{"compound": "glassy AlOF", "system": "ligand transfer F* + Ga(NMe2)3 → NMe2* + GaF(NMe2)2, which hands NMe2 to a top Al atom (originally bonded to 4 F and 2 O), 1.39 nm² cell", "method": "r²SCAN+rVV10", "remark": "one site of one small amorphous model; the starting site has a lower form", "d_N-Al (new bond, product) [Å]": 2.11}